DFT results

[r²SCAN] orthorhombic PdBi (space group Cmc21, orthorhombic): density of electronic states g(E) within roughly 0.4 eV on either side of the Fermi level = 0.440 states/eV per atom
[PBE] hexagonal VTaN2 (space group P-6, hexagonal), +2% (0001) biaxial strain, out-of-plane dimension fixed: density of electronic states g(E) within roughly 0.4 eV on either side of the Fermi level = 0.251 states/eV per atom, total energy per atom referenced to zero strain = 17.66 meV per atom, average in-plane normal stress (+ tensile, − compressive) = 13.07 GPa
[PBEsol] cubic MoPbO3 (space group Pm-3m, cubic), at the lattice parameters of PbBiO3: density of electronic states g(E) within roughly 0.4 eV on either side of the Fermi level = 0.626 states/eV per atom, arithmetic mean of the Voigt and Reuss shear moduli = 15.16 GPa, Young's modulus (Voigt–Reuss–Hill average) = 41.34 GPa, C11 = 57.43 GPa, C12 = 47.11 GPa, C44 = 30.01 GPa
[rSCAN] hexagonal MoB2 (space group P63/mmc, hexagonal): density of electronic states g(E) within roughly 0.4 eV on either side of the Fermi level = 0.274 states/eV per atom
[WC] NbTiSi4 (space group C2/m), +1.5% biaxial strain in the (001) plane: density of electronic states g(E) within roughly 0.4 eV on either side of the Fermi level = 0.426 states/eV per atom
[PBE] orthorhombic CoVSi (space group Pnma, orthorhombic), ε_biax = -2% in the (100) plane: density of electronic states g(E) within roughly 0.4 eV on either side of the Fermi level = 0.724 states/eV per atom, total energy per atom referenced to zero strain = 12.44 meV per atom, average in-plane normal stress (+ tensile, − compressive) = -8.310 GPa
[PBEsol] orthorhombic NbTa2VO8 (space group Cmmm, orthorhombic), ε_biax = -2% in the (010) plane: density of electronic states g(E) within roughly 0.4 eV on either side of the Fermi level = 0.458 states/eV per atom, spin polarisation of the electronic states near the Fermi level = 24.10 %, largest on-site spin moment = 1.910 Bohr magnetons, average in-plane normal stress (+ tensile, − compressive) = -11.86 GPa
[LAK] orthorhombic NiCo3RuSi10 (space group Imm2, orthorhombic): density of electronic states g(E) within roughly 0.4 eV on either side of the Fermi level = 0.329 states/eV per atom
[PBEsol] Mn5Fe5B4Si2 (space group Cm), -2% biaxial strain in the (001) plane: density of electronic states g(E) within roughly 0.4 eV on either side of the Fermi level = 0.894 states/eV per atom, spin polarisation of the electronic states near the Fermi level = -5.21 %, largest on-site spin moment = 1.669 Bohr magnetons, total energy per atom referenced to zero strain = 9.775 meV per atom, average in-plane normal stress (+ tensile, − compressive) = -8.094 GPa
[LDA] trigonal MoTiS2Se2 (space group P3m1, trigonal) (remark: doubtful: the average over energy may be far from the value at the Fermi level itself, and can even change the other way): density of electronic states g(E) within roughly 0.4 eV on either side of the Fermi level = 0.300 states/eV per atom
[PBEsol] TaWMoAs3 (space group P-6m2), on the lattice of TaWMoP3: density of electronic states g(E) within roughly 0.4 eV on either side of the Fermi level = 0.407 states/eV per atom
[GFN1-xTB (tight binding)] trigonal Si8C7Ge (space group P3m1, trigonal), external pressure of 1 GPa: density of electronic states g(E) within roughly 0.4 eV on either side of the Fermi level = 0.145 states/eV per atom
[vdW-DF-cx] Mo6C5 (space group C2/m), +1% uniaxial strain along [100]: density of electronic states g(E) within roughly 0.4 eV on either side of the Fermi level = 0.583 states/eV per atom
[PBEsol] monoclinic VWHf2O8 (space group C2/m, monoclinic): density of electronic states g(E) within roughly 0.4 eV on either side of the Fermi level = 0.448 states/eV per atom, spin polarisation of the electronic states near the Fermi level = 61.38 %, largest on-site spin moment = 2.109 Bohr magnetons
[PBEsol] trigonal Al4Ti8CN3 (space group P-3m1, trigonal): density of electronic states g(E) within roughly 0.4 eV on either side of the Fermi level = 0.440 states/eV per atom
[LDA] Ti2VSnSe8 (space group P-3m1), on the lattice of Hf2VSnSe8: density of electronic states g(E) within roughly 0.4 eV on either side of the Fermi level = 0.554 states/eV per atom, largest on-site spin moment = 0.000 Bohr magnetons, spin polarisation of the electronic states near the Fermi level = 34.93 %
[PBE+D3(BJ)] monoclinic GaIn2Te2S2 (space group Pm, monoclinic), +1% [100] uniaxial strain: density of electronic states g(E) within roughly 0.4 eV on either side of the Fermi level = 0.270 states/eV per atom, total energy per atom referenced to zero strain = 0.242 meV per atom, σ (uniaxial, tension positive) = 0.328 GPa
[PBE] Ru2PtAg (space group P3m1), +3% biaxial strain in the (0001) plane, other dimensions held: density of electronic states g(E) within roughly 0.4 eV on either side of the Fermi level = 0.776 states/eV per atom
[RPBE] VTa2NbS8 (space group Pmmm), -1% biaxial strain in the (001) plane: density of electronic states g(E) within roughly 0.4 eV on either side of the Fermi level = 0.521 states/eV per atom, spin polarisation of the electronic states near the Fermi level = 19.82 %, largest on-site spin moment = 1.246 Bohr magnetons
[optB86b-vdW] hexagonal ReMo3S8 (space group P-6m2, hexagonal): density of electronic states g(E) within roughly 0.4 eV on either side of the Fermi level = 0.261 states/eV per atom
[PBE] CoMnNiS4 (space group Imma): density of electronic states g(E) within roughly 0.4 eV on either side of the Fermi level = 0.537 states/eV per atom, spin polarisation of the electronic states near the Fermi level = -5.24 %, largest on-site spin moment = 2.707 Bohr magnetons
[PBEsol] monoclinic VTaS5 (space group P2/m, monoclinic): density of electronic states g(E) within roughly 0.4 eV on either side of the Fermi level = 0.412 states/eV per atom
[PW91] orthorhombic ZrNb3O8 (space group Cmmm, orthorhombic) (remark: doubtful: the average over energy may be far from the value at the Fermi level itself, and can even change the other way): density of electronic states g(E) within roughly 0.4 eV on either side of the Fermi level = 0.838 states/eV per atom
[PBEsol] rhombohedral Co8Nb2TaTi (space group R3m, rhombohedral), +3% (0001) biaxial strain, out-of-plane dimension fixed: density of electronic states g(E) within roughly 0.4 eV on either side of the Fermi level = 1.561 states/eV per atom, total energy per atom referenced to zero strain = 37.15 meV per atom, average in-plane normal stress (+ tensile, − compressive) = 15.59 GPa